Compound, Case, Theory, Remark, E_CBM - E(0/2+) [eV], "Thermodynamic transition level ε(+2/0) measured downwards from the CBM, after any downhill hop in each charge state [eV]"
V_O in low-density a-InGaZnO₄ (4.75 g/cm³), site average, DFT-r2SCAN, a learned potential made the glass; not checked against measurements; the RPA puts such levels lower in energy, 0.17, 0.05